{"formula": "Ag₃BiO₄", "sg": "Aem2", "xc": "HISS+SOC", "remark": "doubtful: it includes the strain energy of another functional's geometry", "energy relative to the ordered I4̄2m structure [meV atom⁻¹]": 14.06}
{"formula": "PdSn₃P₄", "sg": "Pc", "xc": "MS2", "remark": "doubtful: it includes the strain energy of another functional's geometry", "energy relative to the ordered I4̄2m structure [meV atom⁻¹]": 47.01}
{"formula": "Li₃AgI₄", "sg": "Pmm2", "xc": "PBEsol", "energy relative to the ordered I4̄2m structure [meV atom⁻¹]": 0.065}
{"formula": "Cu2HgGeS4", "sg": "C2", "xc": "r2SCAN", "energy relative to the ordered I4̄2m structure [meV atom⁻¹]": 16.84}